First-principles data

compound & space group & case & method & computed band-gap energy [eV] \\
\hline
MgGa2Ge2As2 & R-3m & - & HSE06 & 0.0 \\
arsenic(III) oxychloride (AsOCl) & P212121 & - & HSE06 & 3.8 \\
RbBaAsSe4 & Pnma & - & HSE06 & 1.9 \\
Re3Ru2OsB9 & P3m1 & - & HSE06 & 0.0 \\
KPb2F5 & P21/c & - & r²SCAN & 4.7 \\
Tl4PbBi3 & Im-3m & - & r²SCAN & 0.0 \\
CoNiP4 & C2/m & NSP calculation & r²SCAN & 0.0 \\
Ra2AuP & Fm-3m & - & r²SCAN+rVV10 & 1.0 \\
FeGaRh2O6 & Pc & - & r²SCAN+U & 1.4 \\
Ti5FeOs2O & P4/mmm & - & r²SCAN & 0.0 \\
LuPtSn & F-43m & - & LDA & 0.0 \\
Si2O3Se & Ima2 & - & DD-RSH-CAM with spin-orbit coupling & 7.1 \\